| compound | symmetry | theory | volumetric mass density [g/cm^3] | average nearest-neighbour interatomic distance [angstrom] | unit-cell edge length a [angstrom] | length of lattice vector b [angstrom] | lattice constant c [angstrom] | β angle of the conventional unit cell [°] |
|---|---|---|---|---|---|---|---|---|
| monoclinic PdMoTe4 | P2/m | r²SCAN+rVV10 | 7.664 | 2.703 | 5.882 | 3.715 | 7.083 | 93.73 |